Simulation summary

SnHfTe4 [Cmc21] by HSE06 hybrid DFT => calculated smallest direct band-gap energy E<sub>g</sub>,dir 0.68 eV
ZnICl [Pna2<sub>1</sub>] by r2SCAN meta-GGA => calculated smallest direct band-gap energy E<sub>g</sub>,dir 3.72 eV